Calculated properties

GGA-PBE gives Na3H3O2 (Ama2, no. 40) a net magnetic moment of 0.00 μB per atom.
GGA-PBE gives La4O4SeS (C2/c, no. 15) a net magnetic moment of 0.00 μB per atom.
r²SCAN gives KAlH4 (P3221) a net magnetic moment of 0.00 μB per atom.
GGA-PBE gives barium tellurite (BaTeO3) (P21/m, no. 11) a net magnetic moment of 0.00 μB per atom.
r²SCAN predicts that La2LiAsO6 (C2/m, no. 12) has a net magnetic moment of 0.00 μB per atom.
r²SCAN gives Fe5Be2P (Ima2) a net magnetic moment of 1.44 μB per atom.
r²SCAN gives ordered Mg2.5Cd0.5Bi2 (R3m, no. 160) a net magnetic moment of 0.00 μB per atom.
r2SCAN+U gives Sr2MnGe2O7 (P-421m) a net magnetic moment of 0.00 μB per atom.
r²SCAN gives Fe4TiB8 (Imm2, no. 44) a net magnetic moment of 0.82 μB per atom.
r²SCAN predicts that V4C3 (C2/c) has a net magnetic moment of 0.00 μB per atom.
r2SCAN+rVV10 gives mercury telluride (HgTe) (Pnma, no. 62) a net magnetic moment of 0.00 μB per atom.
r²SCAN predicts that YNO4 (I41/amd, no. 141) has a net magnetic moment of 0.00 μB per atom.